gaseous SiHEt3 (name: triethylsilane) was studied in G0W0@ωB97X-D3(BJ)//ωB97X-D3(BJ) (remark: not checked against measurements), where its binding energy of occupied level 12 counted down from the HOMO, degenerate levels counted once equals 20.1 eV, its binding energy of occupied level 13 counted down from the HOMO, degenerate levels counted once equals 20.7 eV, its binding energy of occupied level 14 counted down from the HOMO, degenerate levels counted once equals 23.9 eV and its binding energy of occupied level 15 counted down from the HOMO, degenerate levels counted once equals 24.3 eV. Within G0W0@ωB97X-D3(BJ)//ωB97X-D3(BJ), gaseous tBuOH (name: tert-butanol) (remark: not checked against measurements) is found to have a binding energy of occupied level 12 counted down from the HOMO, degenerate levels counted once of 22.6 eV, a binding energy of occupied level 13 counted down from the HOMO, degenerate levels counted once of 25.2 eV and a binding energy of occupied level 14 counted down from the HOMO, degenerate levels counted once of 31.6 eV. Within G0W0@ωB97X-D3(BJ)//ωB97X-D3(BJ), gaseous GeMe3(tBu) (name: (tert-butyl)trimethylgermane) (remark: not checked against measurements) is found to have a binding energy of occupied level 12 counted down from the HOMO, degenerate levels counted once of 22.0 eV, a binding energy of occupied level 13 counted down from the HOMO, degenerate levels counted once of 22.7 eV and a binding energy of occupied level 14 counted down from the HOMO, degenerate levels counted once of 25.1 eV.